First-principles data

La2PtPdP2 (#187) by HSE06 => D(E) averaged from about 0.2 eV below to about 0.2 eV above E_F 0.195 states/eV per atom
ordered ZnS0.25Te0.75 (#121) by r2SCAN => formation enthalpy -0.64 eV/atom